Calculated properties

| compound | system | functional | remark | result |
|---|---|---|---|---|
| oxidation of the silicon model compound Si(SiH3)3–H at the Si–H bond with HO2⁻ in water | 1 further explicit water, etchant at 1 mol/L, multistep oxidation | B3LYP-D4/C-PCM | this method missed its lab check; with so few waters the barrier may be far off | Gibbs free energy rise ΔG (25 °C, between the two barrier-defining points of ωB97M-V) 75.1 kJ mol⁻¹ |
| pristine Mo(110) slab | loss peak (mostly the umbrella of CH3 bonded to O) in the infrared difference spectrum (after less before, reacting groups only, field normal to the surface, 20 cm-1 line width) of the step OMe* + H* → MeOH (earlier: MeOH dissociates at a bond to H), 1.1 nm² cell | r²SCAN+rVV10 | such values missed their lab check in r2SCAN+rVV10; the product may have lower forms | wave number (harmonic) 1443 1/cm |
| Rh(C2H4)2(acac) adsorbed on the (111) facet of rhodium precovered with 10.2 O per square nanometre | 1.57 nm² cell, acac: acetylacetonate | rev-vdW-DF2 | this method missed its lab check on clean surfaces; includes a transfer of charge that depends on the cell, and is probably overstated; it may split as it lands; it binds differently on the clean surface | change in adsorption energy relative to the clean surface (positive = weaker binding) 0.98 eV |
| aqueous oxidation of the Si-Si bond of SiHF2-SiH3 (a silicon cluster model) by peracetic acid with HF | 3 further explicit waters, etchant at 1 mol/L, its parts already together, multistep oxidation | ωB97M-V/SMD//B3LYP-D4 | this method missed its lab check | ΔE‡_elec(gas) contribution to ΔG‡ (25 °C) 35.4 kJ mol⁻¹; implicit-solvent correction to the activation free energy at 25 °C -34.5 kJ mol⁻¹; zero-point component ΔE_ZPE of the Gibbs activation energy at 25 °C 2.3 kJ mol⁻¹; ΔH_therm contribution to ΔG‡(25 °C) -0.4 kJ mol⁻¹; entropic contribution (−TΔS‡) to the Gibbs free energy of activation at 25 °C 52.7 kJ mol⁻¹ |